Simulation summary

Task: estimate the RPBE result for Sr5La7Cu12O36 (C2) (compare: mixture).
Answer: volume in RPBE 12.10 Å³ per atom and formation energy in RPBE -1.545 eV per atom

Task: estimate the RPBE result for SnPd2Ba2 (C2/c) (compare: structure).
Answer: volume in RPBE 29.86 Å³ per atom and formation energy in RPBE -0.650 eV per atom